[r2SCAN meta-GGA] Ra2Fe2OSe2F2 (I4/mmm, no. 139): electron occupation of the 2p subshell per fluorine atom = 5.8, centre of gravity of the occupied F 2p states with respect to the top of the valence band = -5.31 eV